{"compound": "Sr3Sn2GeF18", "space_group": "R32", "method": "GAM", "energy of mixing from SrSnF6 and SrGeF6 in the P312 structure [meV/atom]": 2.193}